Calculated properties

At the DFT-r2SCAN level, Bi2In4S9 [P-3c1] shows an elastic modulus c11 of 116 GPa, an elastic modulus c12 of 66.1 GPa, an elastic modulus c13 of 54.8 GPa, an elastic modulus c33 of 105 GPa, an elastic modulus c44 of 23.4 GPa and an elastic modulus c14 of 0.7 GPa.